First-principles data

When CH2C(C)OH/Ir(100) is calculated with rev-vdW-DF2, the shortest bond from adsorbate C to surface Ir is 2.02 Å, the longest C-C bond length within the adsorbate is 1.45 Å, the C-H bond length within the adsorbate is 1.09 Å, the C-O bond length within the adsorbate is 1.34 Å and the O-H bond length within the adsorbate is 0.99 Å.